Computed values

Within DD-RSH-CAM, kesterite CuLi₂PS₄ is found to have a calculated energy band gap of 4.2 eV.
FeAsTe in P2₁/c (-1% uniaxial strain along [010]) was studied in N12, where its calculated minimum direct band gap equals 0.808 eV.
Within hybrid DFT (HSE06), Ta2Li in P21/m is found to have an enthalpy of formation of 0.3 eV/atom.
Within DFT (r2SCAN), Ruddlesden-Popper Ba2ZrO4 in I4/mmm (-4.5% biaxial strain in the (001) plane) is found to have an out-of-plane strain ε_⊥ for the (001) orientation of 3.481 %.
Within MACE-MPA-0 (machine-learned potential), Cd3HgS2Te2 in P3m1 (+2% uniaxial strain along [0001]) is found to have an energy relative to the unstrained structure of 1.916 meV/atom and a uniaxial stress (tension positive) of 0.984 GPa.
BiIn₄ in P3̄m1 (+1.6% uniaxial strain along [1-100], other dimensions held) was studied in DFT (r2SCAN), where its lowest optical phonon frequency at Γ (imaginary shown as negative) equals 15.28 cm-1.
Be₂CdS₂Se in Imm2 was studied in DFT (PBEsol), where its calculated energy band gap equals 1.6 eV.
Within DFT (r2SCAN), Ba2SnGe in Amm2 (+0.75% biaxial strain in the (001) plane) is found to have a first-shell Ge bond distance (max.) of 2.834 angstrom and an out-of-plane strain ε_⊥ for the (001) orientation of -0.510 %.